DFT results

Ge5N8Si (I-4) by PBE+D3(BJ) (remark: doubtful) -> reciprocal of the direction-averaged inverse hole effective mass 1.458 mₑ